DFT results

MnFe3Se4F4 (space group P3m1)
functional: r2SCAN+rVV10
remark: doubtful: it includes the strain energy of another functional's geometry
mixing energy relative to MnSeF and FeSeF in the P3m1 structure: 10.39 meV/atom

GaB4As5 (space group Imm2)
functional: PET-OMat-S (machine-learned potential)
ΔEf: 0.03 eV/atom

permingeatite (Cu3SbSe4), rhenium at the antimony position, sublattice concentration 1/4
functional: LDA
remark: doubtful: it includes the strain energy of another functional's geometry
substitutional energy: 1.64 eV

GeSi5 (space group R32)
functional: HISS
theoretical bandgap energy: 1.19 eV

Nb2WCrC2 (space group P4mm), neutral niobium-on-tungsten antisite defect, calculated in a cell of 24 atoms
functional: rVV10
density of states N(E) averaged over approximately EF ± 0.4 eV: 0.504 states/eV per atom

In3P2As (space group P6_3mc), neutral phosphorus-on-arsenic antisite defect, 36 atoms per supercell, pure elements as reference
functional: HSE06
remark: doubtful: it includes the strain energy of another functional's geometry
formation energy: 0.06 eV

Zr4AlGe7 (space group C2), neutral Ge vacancy (site 1 of 5), 48-atom cell
functional: GAM
density of states N(E) averaged over approximately EF ± 0.4 eV: 0.299 states/eV per atom

Ca2Ni(001) surface (space group Cmcm), d_slab = 11.9 Å
functional: SevenNet-l3i5 (machine-learned potential)
surface energy: 0.45 J m-2